DFT results

## Sr4Fe3RuO12 (P4/mmm)
r2SCAN+U results
avg. Bader charge (Sr): 1.64 e
avg. Bader charge (Fe): 1.96 e
avg. Bader charge (Ru): 2.15 e
avg. Bader charge (O): -1.21 e

## Cs2KTl3F6 (C2/m)
r2SCAN results
calculated direct gap E_g^dir: 3.88 eV
calculated SOC-corrected band gap: 3.66 eV

## Hf3ZrN4 (P63/mmc)
r2SCAN results
avg. Bader charge (Hf): 2.08 e
avg. Bader charge (Zr): 1.67 e
avg. Bader charge (N): -1.98 e

## InTiTaO6 (P-31c)
r2SCAN results
number of electrons in occupied 5d states per Ta atom: 2.3
barycentre of the filled part of the Ta 5d band referenced to the valence band edge E_v: -3.55 eV
number of electrons in occupied 2p states per O atom: 4.9
barycentre of the filled part of the O 2p band referenced to the valence band edge E_v: -2.20 eV

## ZnSnAsP (R3m)
r2SCAN results
EFG tensor eigenvalue V_zz for Zn: 8.60 ×10²¹ V/m²
Zn quadrupolar asymmetry parameter η_Q: 0.00
Zn NQCC (absolute value): 25.4 MHz
highest nuclear quadrupole resonance frequency of zinc: 7.61 MHz
EFG tensor eigenvalue V_zz for Sn: -10.7 ×10²¹ V/m²
Sn quadrupolar asymmetry parameter η_Q: 0.00

## PtAuSn2 (P-3m1)
r2SCAN results
volume-normalized absorption cross section of a small nanosphere in water (400–700 nm): 17 μm²/μm³
volume-normalized absorption cross section of a small nanosphere in water (700–1350 nm): 4.5 μm²/μm³

## Sr2Cu3Ga (Fmmm)
r2SCAN results
distance between nearest copper atoms: 2.44 angstrom
nearest-neighbour bond length d(Cu–Ga): 2.44 angstrom
nearest-neighbour bond length d(Sr–Cu): 3.26 angstrom

## Nb3V4Sn2 (P-3m1)
r2SCAN results
enthalpy of formation: -0.14 eV/atom

## (NH4)2SrFe(CN)6 (P21/c)
r2SCAN+rVV10 results
bulk modulus divided by modulus of rigidity: 3.26
longitudinal sound velocity: 5.12 km/s
shear sound velocity: 2.39 km/s
Debye velocity: 2.69 km/s
Debye temperature: 347 K
lower limit of lattice thermal conductivity: 1.0 W/mK

## NaAuPo (Pnma)
r2SCAN+rVV10 results
ΔE_hull: 56 meV/atom
E_coh: 2.89 eV/atom
theoretical density: 8.01 g/cm3
formation energy per atom including spin-orbit coupling: -0.361 eV/atom

## kaliochalcite (KCu2H3S2O10)
r2SCAN shifted to the HSE06 gap results
n(589 nm) at 24° from c: 1.63
n_b(589 nm): 1.67
n (λ = 589 nm, E at 52° to a): 1.76

## LiCuMg2O4 (C2/c)
r2SCAN+SOC results
valence-band spin splitting: 0.00 meV
spin-splitting coefficient α_VB: 0.00 eV Å
magnitude of the conduction-band spin splitting: 0.00 meV
conduction band spin splitting parameter α_c: 0.00 eV Å